DFT results

* monoclinic ordered Mg0.5Zn0.5S [Cm, #8]: r²SCAN total (electronic + ionic) dielectric constant 7.4